Calculated properties

MS-PBEl run on CaScPt2Ga2 (space group P-3m1), neutral Pt-on-Ga antisite, 36-atom cell finished: mean density of states in a window of roughly ±0.4 eV centred on E_F = 0.554 states/eV per atom
r²SCAN run on C15 TiCo2 (space group Fd-3m), Ce substituting for Ti, 1 in 8 finished: mean density of states in a window of roughly ±0.4 eV centred on E_F = 1.336 states/eV per atom